Calculated properties

Formula  Space group  System  Functional  Remark  Result
3C-silicon carbide  -  B_{Si}–N_{C}, most stable geometry for each charge state  r2SCAN meta-GGA  not checked against measurements  lowest eigenvalue of the elastic dipole tensor in charge state 0 (positive for lattice expansion) -15.0 eV; median of the three elastic dipole tensor eigenvalues for the defect with charge 0 (positive when the crystal tends to expand) -15.0 eV; largest eigenvalue of the defect force-dipole tensor at charge 0 (positive when the defect expands the lattice) 0.0 eV
amorphous gallium zinc oxide with an atomic Ga:Zn ratio of 1:1  -  H atom (neighbours Ga at 1.70 Å (which has 3 O), Zn at 1.70 Å (3 O); nearest O at 2.61 and 2.76 Å) at an O vacancy holding one H (charge 0; as H on metal; the missing O was bonded to 2 Ga and 2 Zn; nearest metals Zn at 1.9 Å, Ga at 2.1 Å, Ga at 2.1 Å, Zn at 2.3 Å and Zn at 3.2 Å)  r2SCAN meta-GGA  a learned potential made the glass; this form is never the stable one in HSE06  s contribution to the local spin moment in the PAW sphere 0.007 electrons
CH3O* dissociation to HCHO* + H* on Si-terminated PtSi(011) (cell axes ordered b < a < c)  -  -  rev-vdW-DF2  not checked against measurements  reaction energy E_rxn, non-interacting separate adsorbates 0.15 eV
sinoite (disilicon dinitride oxide)  -  Pb_{Si}  HSE06 hybrid DFT  this charge state isn't settled  d_NN(Pb–O) at q = 0 1.99 Å; off-center displacement of Pb (charge state 0) 0.21 Å; d_NN(Pb–O) at q = -2 2.13 Å; off-center displacement of Pb (charge state -2) 1.65 Å; d_NN(Pb–N) at q = -4 2.31 Å; off-center displacement of Pb (charge state -4) 1.65 Å
gas-phase reaction [Hf(OMe)4]2 → 2 Hf(OMe)4  -  -  a collision-limit estimate on r2SCAN-D4//PBE0-D3(BJ)  not checked against measurements  maximum possible log10 k∞ at 200 °C, k∞ in s⁻¹ 3.4; maximum possible log10 k∞ at 300 °C, k∞ in s⁻¹ 5.9; maximum possible log10 k∞ at 400 °C, k∞ in s⁻¹ 7.7
Si–O bond cleavage in the silicon oxynitride cluster model Si(NH2)(OH)2-OSiH3 by OH⁻ in aqueous solution  -  3 additional explicit water molecules, 1 M etchant, associative mechanism  DLPNO-CCSD(T)/CBS//B3LYP-D4 plus ωB97M-V/SMD solvation  this method missed its lab check; the change with temperature is unreliable  log₁₀(k_TST/s⁻¹) per bond (80 °C, [etchant] = 1 M) 5.1
aqueous In-N scission with HCl as the etching species (InCl2(H2O)-NH2 cluster for InN)  -  3 extra explicit H2O, [preassociated etchant] = 1 M, via initial coordination of the entering group to the metal  B3LYP-D4/C-PCM  this method missed its lab check; the metal has fewer neighbors than in many solids, so may react far more easily than its film; the metal may hold too few waters; ωB97M-V's barriers on metals are below measured ones  Gibbs free energy at 25 °C of the upper point relative to the lower point (points taken from the ωB97M-V barrier) 50.8 kJ mol⁻¹
beta-Si3N4  P63/m  vacancy of N next to interstitial H, charge -2, on the N site with 3 Si at 1.73 to 1.74 Å, atom: N with 3 Si at 1.69 to 1.95 Å, 2.5 Å from the defect  r2SCAN meta-GGA  -  ground-state q_Bader(N) -2.27 e; Bader charge difference Δq of N (defective minus pristine crystal) 0.04 e
CoCp2 adsorbed on Si0.5Ge0.5(100)-(2×1), with one Cl on each dimer atom  -  molecular adsorption, coverage 0.82 nm⁻²  r2SCAN+rVV10  the gap nearly closes, so it's sensitive to the cell and method; one random arrangement of the alloy  deformation energy of the substrate 0.06 eV; E(adsorbate in adsorbed geometry) − E(relaxed free adsorbate) 0.07 eV; interaction energy between the deformed adsorbate and the deformed surface -1.11 eV; nonlocal dispersion component of E_ads -0.39 eV
gas-phase reaction SiH3OCH3 → SiH3O + CH3  -  -  a collision-limit estimate on ωB97M(2)//PBE0-D3(BJ) with Lindemann falloff  not checked against measurements  log₁₀ k_ub (s⁻¹), upper bound at T = 300 °C and p(N2) = 100 Pa -17.9
bulk Ge (Fd-3m) containing Sb_Ge defects at a site fraction of 0.781% (3.4×10²⁰ cm⁻³)  -  neutral dopants in a periodic supercell, undoped r2SCAN lattice parameters, without SOC, CBM taken at L  TASK on r2SCAN geometries  the same calculation in HSE06 missed its lab check  rigid-band blue shift of the absorption edge of the undoped host at the same electron density 0.375 eV; optical effective mass m*_opt from rigidly filling the undoped host's conduction band with as many electrons 0.150 m₀; unscreened free-carrier plasma energy from rigid filling of the undoped host's conduction bands to the same electron concentration 1.77 eV
a-Al2O3 surface terminated by OH (7.2 nm⁻²), with Ru(PhEt)(Et-chd) anchored through Ru to the O of a surface O-H group whose H has moved to the Et-chd ligand  -  H2 adsorbed, A = 1.11 nm² per cell  transition-state theory on ωB97M-V//r2SCAN+rVV10  not checked against measurements; one patch of a glass that a learned potential made; the slab has a lower form  Arrhenius E_des for intact molecular desorption at 250 °C 0.04 eV; base-10 logarithm of the rate constant for desorption of the intact molecule in s⁻¹ at 150 °C 12.3; base-10 logarithm of the rate constant for desorption of the intact molecule in s⁻¹ at 250 °C 12.4; base-10 logarithm of the rate constant for desorption of the intact molecule in s⁻¹ at 350 °C 12.5; base-10 logarithm of the rate constant for desorption of the intact molecule in s⁻¹ at 450 °C 12.5
interstitial oxygen in low-density amorphous InGaZnO4 (5.53 g/cm³)  -  at a site where it rests at charge 0 as a peroxide ion, with O bonded to Ga at 1.91 Å, Zn at 2.02 Å, and O bonded to Zn at 1.90 Å, In at 2.20 Å, Fermi level at the conduction band minimum, against ½O2  HSE06 (relaxed in HSE06)  a learned potential made the glass; not checked against measurements, and a related check on crystals missed; one site in one model; includes a lasting rearrangement of the glass; a lower form of another sort isn't counted  E_form, charge state -1 0.26 eV
gas-phase TaBr5 + AlI3 ligand-exchange product complex before dissociation into TaBr4I and AlBrI2  -  in the singlet electronic state  PW6B95-D3(BJ)//ωB97X-D3(BJ)  not checked against measurements  ΔH_298 with respect to the isolated reactants -99.1 kJ mol⁻¹
gas-phase dissociative electron attachment e⁻ + Zn(CH2tBu)Cl → ZnCl⁻ + CH2tBu  -  -  PBE0-D3(BJ)//ωB97X-D3(BJ)  not checked against measurements  minimum energy thermochemically required for the reaction at 0 K 0.92 eV
2H-molybdenum ditelluride  -  Y_{Mo}, each chemical potential set to the energy per atom of the pure element  r2SCAN+rVV10 with HSE06 band edges  not checked against measurements  E_form (E_F at midgap) -0.86 eV; stable charge state q at midgap E_F -1 e